We ran PBEsol on Sn2Si5Ge7 (space group Imm2) (Imm2 chemical order, 29% hetero-pairs) and found that its theoretical band gap is 0.0 eV.

When MgCd2SeTe2 (space group P3m1) (-1.6% axial strain in the [1-100] direction) is calculated with BLYP, the theoretical band gap is 0.6 eV.

We ran PBEsol on a 2D form of HfSSe and found that its theoretical band gap is 0.6 eV.

We ran r2SCAN on Al2PAs (space group R3m) (+3% isotropic strain within the (0001) plane) and found that its theoretical band gap is 1.7 eV.

We ran PBE+D3 on NaGaSSe (space group P3m1) (in the unit cell of AgGaSSe) and found that its theoretical band gap is 0.0 eV.

When Ga2PSb (space group R-3m) (in the unit cell of In2PSb) is calculated with LDA, the theoretical band gap is 0.0 eV.

When the Na-Pb compound NaPb5 (space group P-421m) (in the unit cell of NaSn5) is calculated with PBEsol+D3(BJ), the theoretical band gap is 0.0 eV.

When InGa2AlO6 (space group Cm) (+0.5% biaxial strain in the (100) plane) is calculated with PBE0@PBE, the theoretical band gap is 4.5 eV.

We ran HSE06 on the barium oxide BaO2 (space group Cmcm) and found that its theoretical band gap is 4.1 eV.

We ran PBE on bcc Si (space group Im-3m) and found that its theoretical band gap is 0.0 eV. In the lab, Si (α) shows a band gap of 1.1 eV.

When MgGe2Sn3O6 (space group P4mm) is calculated with r2SCAN, the theoretical band gap is 1.5 eV.

We ran r2SCAN+D3(BJ) on the hafnium zirconium sulfide HfZr3S8 (space group P-4m2) and found that its theoretical band gap is 1.2 eV.